{"compound": "Ta2BP", "space_group": "P63/mmc", "system": "neutral missing tantalum atom (VTa), 32-atom cell", "method": "GGA-PBEsol", "density of electronic states g(E) within roughly 0.4 eV on either side of the Fermi level [states/eV per atom]": 0.339}
{"compound": "Sc3Mn2PdGe3(010) slab", "space_group": "Amm2", "system": "16.9 Å film", "method": "GGA-PBEsol", "remark": "not the ground state", "work function [eV]": 3.54}
{"compound": "Ta12MoW5", "space_group": "P-1", "system": "far pair", "method": "HSE03", "remark": "doubtful: it includes the strain energy of another functional's geometry", "pair association energy (negative favors association) [eV]": -0.007}
{"compound": "AlB3N4(11-20) slab", "space_group": "R3m", "system": "4.0 Å film", "method": "BEEF-vdW", "valence band maximum below the vacuum level [eV]": 5.55}